Simulation summary

BaTa₆O₁₆ in Amm2
functional: r2SCANh
formation energy: -3.2 eV/atom

Ta₄TcC₄ in I4/m
functional: DFT-r2SCAN
formation energy: -0.6 eV/atom

La₄Ti₂W₇O₂₇ in Cmmm
functional: DFT-r2SCAN
formation energy: -2.8 eV/atom

Bi₂MgO₄ in P4₂/mbc
functional: DFT-r2SCAN
formation energy: -1.8 eV/atom

LiCuAl₄ in P4/mmm
functional: DFT-r2SCAN
formation energy: -0.2 eV/atom

Ba₂Nd₇P₆ in R-3m
functional: r2SCAN+rVV10
formation energy: -1.4 eV/atom

LaSn₃SiP₃S₁₂ in P1
functional: DFT-r2SCAN
formation energy: -0.7 eV/atom

RbKTiMoN₄ in Pca2₁
functional: DFT-r2SCAN
formation energy: -0.9 eV/atom

Zr₃B₂N₂ in R3m
functional: DFT-r2SCAN
formation energy: -1.5 eV/atom

Cu₂Ge₂HI₃ in P3m1
functional: HSE06+D3
formation energy: -0.1 eV/atom

(S₁₂)(CO₂) in C2/m
functional: HSE06+D3
formation energy: -0.2 eV/atom

Cu3S4 in Fd-3m
functional: DFT-r2SCAN
formation energy: -0.1 eV/atom

MgHgS₂ in C2/m
functional: DFT-HSE06
formation energy: -0.9 eV/atom

Ti23N40 in I4/mmm
functional: DFT-r2SCAN
formation energy: -1.3 eV/atom

Zn₂SnS₄ in I-4
functional: r2SCANh
formation energy: -0.8 eV/atom

Zr6PbTe in Pm-3
functional: r2SCAN+rVV10
formation energy: -0.3 eV/atom